DFT results

Task: estimate the r2SCAN molecular dynamics result for the recoil ejection of GeCl from the surface of Ge(100)-(2×1) surface with all dimers doubly occupied by Cl (one per dimer atom) (individual trajectory after a 6.496 eV surface-normal kick toward the vacuum on GeCl as a whole, linked to the slab by 3 Ge–Ge bonds, its Ge located 2.03 Å below the uppermost atom, 1.28 nm² cell at 0 K).
Answer: magnetic moment within the GeCl's atomic spheres (at 15.89 fs) 0.00 μB, magnetic moment within the GeCl's atomic spheres (at 32.88 fs) 0.00 μB, magnetic moment within the GeCl's atomic spheres (at 52.23 fs) 0.00 μB, magnetic moment within the GeCl's atomic spheres (at 79.9 fs) 0.08 μB, magnetic moment within the GeCl's atomic spheres (at 106.51 fs) 0.00 μB and magnetic moment within the GeCl's atomic spheres (at 133.06 fs) 0.00 μB